DFT results

1. InAlSSe [#6]: HSE06+D3(BJ) volume 24.5 Å³/atom
2. SbNS2F6 [#12]: HSE06+D3(BJ) computed band gap 3.52 eV
3. SrPtSi2 [#166]: PET-OMat-S (machine-learned potential) volume 20.9 Å³/atom
4. TlInCd2F4Cl2 [I4mm], at 1 GPa: PET-OMat-S (machine-learned potential) (remark: without LO-TO splitting) highest zone-center phonon 399 cm-1
5. Ca2SrCl6 [#189]: Hartree-Fock computed smallest direct gap 13.14 eV
6. NbMoTe4 [P-6m2]: r2SCAN+rVV10 density of states within about 0.2 eV of the Fermi level 0.525 states/eV per atom
7. half-Heusler HfRhAs [F-43m]: PBEsol (remark: without LO-TO splitting) highest zone-center phonon 214 cm-1
8. zinc-blende ZnS [F-43m], -2% uniaxial strain along [001]: PBEsol+U+D3(BJ)-ATM lowest optical phonon at the zone centre (negative if imaginary) 294.4 cm⁻¹, mean electronic relative permittivity 5.838, long-wavelength refractive index (mean over directions) 2.416, birefringence (extraordinary less ordinary index) -0.022 [experimental value: unstrained ZnS (cubic, F-43m): refractive index 2.3 (at 1060 nm, 298 K); unstrained ZnS (sphalerite, F-43m): electronic permittivity 5.2; unstrained ZnS (wurtzite, P63mc): size of the birefringence 0.004 (single crystal, at 1400 nm)]